Formula, Space group, System, Theory, Remark, Result
CuSiO3, Pmma, "Fe substituting for Cu, 1 in 8", DFT (r2SCAN), not the ground state; doubtful: it includes the strain energy of another functional's geometry, substitution energy -0.2 eV
C3Nb2V2, "C2/m, monoclinic", -, DFT-PBEsol, -, energy of formation -0.7 eV per atom